Calculations on tetragonal Ni2Cu2Zn3Ge (P4/mmm) with r2SCAN+rVV10 yield a net magnetic moment μ of 0.0 Bohr magnetons per atom. Calculations on monoclinic Be3ReO3N2H (Pm) with r2SCAN+rVV10 yield a net magnetic moment μ of 0.0 Bohr magnetons per atom. With r²SCAN, we obtain for V2GaAl20 (Fd-3m) a net magnetic moment μ of 0.0 Bohr magnetons per atom. Calculations on tetragonal HgIn2GeN4 (I-42m) with r2SCAN+rVV10 yield a net magnetic moment μ of 0.0 Bohr magnetons per atom. Calculations on SrSc2Hf2Sb2S (I4/mmm) with r²SCAN yield a net magnetic moment μ of 0.0 Bohr magnetons per atom. With r2SCAN+rVV10, we obtain for hexagonal ZnSc2Se4 (P6_3mc) a net magnetic moment μ of 0.0 Bohr magnetons per atom. Calculations on triclinic Ca11CdW2O12F12 (P1) with r2SCAN+rVV10 yield a net magnetic moment μ of 0.0 Bohr magnetons per atom. With r²SCAN, we obtain for tetragonal Sc3Co2C3 (I4/mmm) a net magnetic moment μ of 0.0 Bohr magnetons per atom.